cubic rocksalt (B1) GaN with zinc and molybdenum substituting 37.5% and 12.5% of the cations, respectively, relaxed lattice parameters and positions (zero stress), one Ga24Zn18Mo6N48 SQS, no configurational averaging
functional: r2SCAN+rVV10
effective coordination number of N: 4.9
average length of bonds to N: 2.085 Å

[Hf(C5H7O2)2(OH)2(H2O)]⁰(aq), pentagonal bipyramidal, singlet, ligand bound by 4 carbonyl O; ligand, in any protonation state: acetylacetonate
functional: B3LYP-D4/C-PCM with no outer waters
length of the O–H bond to the most positive H atom: 0.971 Å
E_ZPE: 715.1 kJ mol⁻¹
hafnium coordination number (CN): 7

H adsorbed on the Si-terminated (112) surface of tetragonal MoSi2 with 5.6 preadsorbed I atoms per nm², supercell area of 1.24 nm²
functional: rev-vdW-DF2
remark: the surface itself rearranges; the search may have missed a lower arrangement of the layer
minimum bond length from adsorbed-species hydrogen to surface silicon: 1.77 Å
minimum bond length from adsorbed-species hydrogen to surface molybdenum: 1.80 Å

hafnium dioxide (Pca21, #29), complex of Si replacing Hf and an O self-interstitial (Si_Hf–O_i), charge 0, C1 symmetry, local vibrational mode: the only one, mainly a stretch of O-O
functional: r²SCAN
remark: its lab check passed, but had no case like this; the structure may be metastable in r2SCAN
Δω_harm (¹⁶O → ¹⁸O at the defect O): -30.5 cm^-1
change in harmonic vibrational wavenumber when one ¹⁶O located 1.43 Å from the defect's oxygen is replaced by ¹⁸O: -25.4 cm^-1